Computed values

We ran r²SCAN on an O vacancy near the SiO2/Si(001) interface (model 2) (1.4 Å into the Si from interface 1, total charge 0, reaction: Si-Si + H2S → Si-SH + H-Si) (remark: one path at one site in one model; may include a change elsewhere in the stack; not checked against measurements) and found that its initial-state energy, E_IS, with the lone neutral site and H2S in the gas phase as the energy zero is 0.85 eV, its ΔE_TS vs. neutral site + H2S(g) is 1.95 eV and its energy of the final state with respect to the neutral site plus free H2S is 0.3 eV. When regular bond between two silicon atoms near the Si(001)/Si4O5N2 interface (1.0 Å into the Si from interface 1, total charge 0, reaction: Si-Si + H2S → Si-SH + H-Si) is calculated with r²SCAN (remark: one path at one site in one model; not checked against measurements), the initial-state energy, E_IS, with the lone neutral site and H2S in the gas phase as the energy zero is -0.05 eV, the ΔE_TS vs. neutral site + H2S(g) is 1.58 eV and the energy of the final state with respect to the neutral site plus free H2S is 0.6 eV.